Calculations on the band of the twist of SiH2 bonded to C and Si (mixed with the rock of CH3 bonded to Si; bend of SiH bonded to three Si; one mode per cell) at the reacting site after the step SiH3CH3(g) → SiH2CH3* + H* (at two bonded surface atoms (bare Si and bare Si)) on otherwise H-covered Si(110) (1.3 nm² cell) with rev-vdW-DF2 (remark: the product may have lower forms) yield a harmonic frequency of 592 cm-1. With RPBE at r2SCAN's lattice, we obtain for B on Si's site next to a vacancy of O in alpha-quartz SiO2 (P3221) (charge +1, C1 symmetry, local vibrational mode: the 3rd highest of 4, in a phonon gap) (remark: its lab check passed, but had no case like this) a harmonic vibrational frequency of 898 cm-1. Calculations on C on O's site next to Ti on Hf's site in monoclinic HfO2 (P21/c) (charge +4, at a 3-fold site of O, C1 symmetry, local vibrational mode: the highest of 3, mainly a stretch of O-C) with PBEsol at r2SCAN's lattice (remark: its lab check passed, but had no case like this) yield a harmonic vibrational frequency of 1325 cm-1. With PBEsol, we obtain for the band of the wag of NH2 bonded to Mo (mixed with the Mo-N stretch of NH2 bonded to Mo; one mode per cell) at the reacting site after the step N-MoCl4* + NH3 → N-MoCl3(NH2)* + HCl (earlier: MoCl5 binds at N-H and loses Cl as HCl; one surface proton had also moved) on β-Si$_3$N$_4$(0001) surface terminated with 6.0 NH$_2$ and 6.0 NH per nm² (cell area 1.5 nm²) (remark: such values missed their lab check in r2SCAN+rVV10; the product may have lower forms; less sure, as it couples to atoms that were held) a harmonic frequency of 503 cm-1.